Computed values

## diamond cubic silicon [No. 227], complex of substitutional B and C in an interstitial position, ground-state configuration in each charge state
HSE06 results
relaxation volume in charge state 0: -2.0 Å³
lowest (most negative or least positive) strain derivative of the formation energy among defect orientations, (001) biaxial tension, q = 0: -59 meV/%
maximum dE_f/dε over defect orientations for biaxial tensile strain in the (001) plane, charge state 0: 165 meV/%
dE_f/dε for uniaxial stress ∥ [110] (ε > 0 in tension, q = 0, min. over orientations): -27 meV/%
highest slope of formation energy vs. tensile strain among defect orientations, uniaxial stress along [110], charge 0: 102 meV/%

## layered hexagonal (held flat) AlN with Mg on 25% of the cation sites and Ta on 12.5% of the cation sites, clamped to the wurtzite phase's (0001) plane at +1% biaxial strain, one quasi-random Al30Mg12Ta6N48 cell
r2SCAN results
remark: not checked against measurements
unit-cell dimension a: 3.254 angstrom
lattice constant c: 4.430 angstrom

## the gas-phase dissociation AsOI2 → AsI2 + O
PBE0-D3(BJ)//ωB97X-D3(BJ) results
remark: not checked against measurements
ΔE_diss(0 K): 3.38 eV

## diamond-cubic germanium [No. 227], substitutional N, overall spin moment 0 μB when the defect charge is +1, 1 μB when it is 0
HSE06 results
remark: such values missed their lab check
full width at half maximum of the emission band at 0 K for electron capture at charge +1: 0.06 eV
PL band width W(0 K) for hole capture by the 0 state: 0.06 eV

## hydroxylated monoclinic ZrO₂(1̄11) with 4.5 bridging OH nm⁻², reaction [C4H8O]H* + Hf(NMe2)4 → [C4H8O]Hf(NMe2)3* + HNMe2 (Hf(NMe2)4 = tetrakis(dimethylamido)hafnium) at a full inhibitor layer of butanal (bound by butanal + H* → C4H9O*; 3.0 per nm²), less one molecule per cell,, A = 1.33 nm² per cell
optB88-vdW//r2SCAN+rVV10 results
remark: not checked against measurements
E(adsorbed products) − E(separated reactants): -1.70 eV

## clean Rh(111) surface, surface Rh atom (bonded to H and 9 Rh; level with the adsorbate-free surface's top heavy atom; one of 3 alike) beside adsorbed atomic H, surface coverage 1.01 nm⁻²
r2SCAN+rVV10 results
bonded Rh–H distance: 1.83 angstrom
shortest Rh-Rh bond distance: 2.65 angstrom
longest Rh–Rh bond: 2.74 angstrom

## gaseous AlH2(iPr), name: dihydrido(isopropyl)aluminium
PBE0-D3(BJ)//ωB97X-D3(BJ) results
remark: not checked against measurements
electron affinity E(optimized neutral) − E(optimized anion): 0.41 eV
vertical detachment energy of the anion: 1.03 eV

## amorphous In-Ga-Zn oxide (In:Ga:Zn = 5:1:6), Zn atom (with a share of the trapped electrons; neighbours O at 1.98, 1.98 and 1.99 Å; nearest metal In at 2.61 Å; 4.49 Å from the defect) at an O vacancy holding one H (charge -1; as H on metal; the missing O was bonded to 1 In, 1 Ga and 1 Zn; nearest metals Ga at 1.6 Å, In at 2.2 Å, Zn at 2.9 Å, In at 3.3 Å and In at 3.5 Å)
LAK ΔSCF on r2SCAN geometries results
remark: not checked against measurements; a learned potential made the glass; it may ionize in a larger cell; metals trap two of the electrons, and in HSE06 such forms are almost never as stable as charge +1; without the cell's charged background, about 0.2 eV higher per unit of positive charge
Zn 2p core-level shift (CLS) from the mean Zn binding energy in the pristine film: -0.61 eV

## CdHfO₃ with the perovskite structure, R3c phase, no external stress, a ≤ b ≤ c in pseudocubic notation
LDA results
remark: not checked against measurements
mean Hf polar displacement along the a axis: 0.088 angstrom
mean Hf polar displacement ⟨u_b⟩: 0.088 angstrom
average Hf polar off-centering along c: 0.088 angstrom
ionic polarization P_ion (nominal charges): 42.1 μC cm⁻²

## clean Ru(0001) surface, reaction Ru(tmm)(CO)3 → C7H5O3Ru* + H* (by C-H scission; Ru(tmm)(CO)3 = tricarbonyl(trimethylenemethane)ruthenium) at a full inhibitor layer of 3-hexyne (bound by hexyne → C6H9* + ½ H2; 3.2 per nm²), less one molecule per cell,, A = 1.57 nm² per cell
r2SCAN+rVV10 results
remark: not checked against measurements
apparent activation energy relative to the separated reactants: 0.65 eV
reaction barrier from the adsorbed state: 1.20 eV
ΔE_TS = E_TS(with inhibitor) − E_TS(without inhibitor), best site on each surface: 4.28 eV
E(adsorbed products) − E(separated reactants): 0.05 eV

## free pair of neutral sulfur and barium atoms, lowest electronic state found, unrestricted calculation
scalar-relativistic r2SCAN results
⟨S^2⟩ at 2 Å separation: 0.00
⟨S^2⟩ at 2.2 Å separation: 0.00

## an isolated pair of neutral Mg and In atoms, lowest electronic state found, relative to the separate atoms
scalar-relativistic ωB97M-V results
remark: not checked against measurements
V(r = 0.2 Å): 10555.2 eV
V(r = 0.25 Å): 6490.5 eV
V(r = 0.3 Å): 4291.1 eV
V(r = 0.35 Å): 2995.1 eV
V(r = 0.4 Å): 2134.6 eV
V(r = 0.45 Å): 1535.9 eV

## the gas-phase dissociative ionization e⁻ + NEtMe → CH3CH2NCH2 + H⁺ + 2 e⁻, parent molecule: ethylmethylaminyl radical
CCSD(T)//ωB97X-D3(BJ) results
remark: not checked against measurements
0 K thermochemical threshold energy: 15.01 eV

## appearance of F⁺ from gaseous MoOF₂ under electron impact (co-products: MoOF + 2 e⁻)
B2GP-PLYP-D3(BJ)//ωB97X-D3(BJ) results
remark: not checked against measurements
0 K thermochemical threshold energy: 22.91 eV

## amorphous In-Zn-O with In:Zn = 1:1, 11 non-hydroxyl O atoms (those within 4 Å of the defect) at interstitial H (charge -1; as a hydroxyl; nearest metals Zn at 2.5 Å, Zn at 2.6 Å, Zn at 2.7 Å, In at 2.8 Å and Zn at 3.0 Å)
r2SCAN results
remark: not checked against measurements; a learned potential made the glass; it may ionize in a larger cell; metals trap two of the electrons, and in HSE06 such forms are almost never as stable as charge +1; includes a lasting rearrangement of the glass; without the cell's charged background, about 0.2 eV higher per unit of positive charge
average O 1s XPS binding-energy shift (initial-state approximation, referenced to the same atoms without the defect): -0.16 eV

## isolated Nb atom on defective free-standing ML 1H-WS₂ (one V_S, upper S sublayer)
r2SCAN+rVV10 results
remark: not checked against measurements; from below, a trap on the path costs more to leave
ΔE‡ for downward passage through the sheet, relative to the landing site on the upper face: 4.73 eV
energy barrier for penetration through the sheet from below, measured from the landing site: 1.83 eV

## an isolated pair of neutral Mn and Ta atoms, lowest electronic state found, relative to the separate atoms
scalar-relativistic MP2 results
remark: not checked against measurements; lacks spin-orbit coupling, which matters here; less sure, as one determinant describes the pair poorly; far from CCSD(T), as second order isn't enough
V(r = 1.2 Å): 31.26 eV
V(r = 1.3 Å): 12.17 eV
V(r = 1.4 Å): 0.165 eV

## a-Si₃N₄ slab terminated by NH₂ (4.3 nm⁻²) and NH (4.3 nm⁻²), MoO2Cl2 adsorbed on a full inhibitor layer of methanesulfonic acid (bound by MeSO3H + NH2* → CH3SO3* + NH3; 3.4 per nm²), less one molecule per cell,, 1.16 nm² periodic slab, gas held at 10 Pa
transition-state theory on r2SCAN+rVV10 results
remark: not checked against measurements; one patch of a glass that a learned potential made; the slab has a lower form; with estimated vibrations
log10(θ) at adsorption-desorption equilibrium for the intact molecule, 400 °C, reactions ignored: -6.0

## tetragonal SrTiO3 [I4/mcm], vacancy of O next to a vacancy of Sr, charge 0, on the O site with 2 Ti at 1.96 Å and 4 Sr at 2.67 to 2.85 Å, atom: O with 2 Ti at 1.91 to 1.96 Å and 3 Sr at 2.74 to 2.81 Å, 2.8 Å from the defect
PBEsol ΔSCF on r2SCAN geometries results
remark: such values missed their lab check
O 1s BE shift referenced to the same crystallographic site in the pristine host: 0.14 eV
O 1s core-level binding energy shift relative to the average over O sites in the perfect crystal: 0.14 eV

## loss of O⁻ from gaseous RhOF₂⁻ to give RhF₂
ωB97M-V//ωB97X-D3(BJ) results
remark: not checked against measurements; unsure, as CCSD(T) disagrees
dissociation energy at 0 K: 4.59 eV

## gaseous MoCp(NO), name: (cyclopentadienyl)(nitrosyl)molybdenum
ωB97X-D3(BJ) results
remark: a ground state's spin is unsure
Mo Hirshfeld charge: 0.45 e
Hirshfeld charge on the Cp ligand: -0.08 e
Hirshfeld charge on the nitrosyl ligand: -0.37 e
Hirshfeld spin on Mo: 2.11
total Hirshfeld spin population of the C5H5 fragment: 0.23
Hirshfeld spin population on the nitrosyl ligand: -0.34

## amorphous In-Ga oxide (In:Ga = 3:1), In atom (with a share of the trapped electrons; neighbours O at 2.13, 2.21, 2.27 and 2.27 Å; nearest metal In at 2.72 Å; 5.64 Å from the defect) at interstitial H (charge -1; as a hydroxyl; nearest metals In at 2.6 Å, In at 2.6 Å, In at 2.6 Å, In at 2.8 Å and In at 3.1 Å)
LAK on r2SCAN geometries results
remark: such values missed their lab check, which had only other elements; a learned potential made the glass; it may ionize in a larger cell; metals trap two of the electrons, and in HSE06 such forms are almost never as stable as charge +1; includes a lasting rearrangement of the glass
quadrupole coupling constant C_Q of ¹¹⁵In: -296 MHz
electric field gradient asymmetry parameter: 0.22

## non-crystalline Ga₂O₃, O atom (bonded to 4 Ga; 2.51 Å from the defect) at an O vacancy holding one H (charge -1; as H on metal; the missing O was bonded to 3 Ga; nearest metals Ga at 1.7 Å, Ga at 1.9 Å, Ga at 2.3 Å, Ga at 3.4 Å and Ga at 3.6 Å)
r2SCAN results
remark: such values missed their lab check; a learned potential made the glass; metals trap two of the electrons, and in HSE06 such forms are almost never as stable as charge +1
¹⁷O quadrupolar coupling constant C_Q: 4.98 MHz
electric field gradient asymmetry parameter: 0.28

## clean NiSi(010) (Pnma setting, b the shortest axis), Mo atom (in C5MoO5; bonded to 5 C, and to Si and 2 Ni of the surface) of reacted Mo(CO)6 (split into C5MoO5 (on Ni and Si) and CO (on Ni)), surface coverage 0.89 nm⁻²
r2SCAN ΔSCF on r2SCAN+rVV10 geometries results
remark: its lab check passed, but had no case like this; the thin slab distorts; the surface is metastable, as it has a lower form; its calibration, in a metal, may not carry over; other products may be lower; less sure for a transition metal in a compound
BE(Mo 3d5/2) relative to the Fermi edge with single-line experimental calibration: 228.12 eV